Task: estimate the HSE result for Sn2Pb8Se6TeS3 [Pm].
Answer: theoretical band-gap energy 0.34 eV